DFT results

B at the grain boundary of a Σ3 (110) twist bicrystal of bcc Mo, interstitially segregated, 1.19 solute atoms per square nanometre by r2SCAN + Landauer transport (remark: this method missed its lab check on pure metals' clean boundaries; may not be converged) → specific resistance added to the clean boundary's 0.023 fΩ m², specific resistance 0.783 fΩ m², mean electron reflection probability 47.5 %, Landauer conductance per area 0.6069 ×10¹⁵ S/m²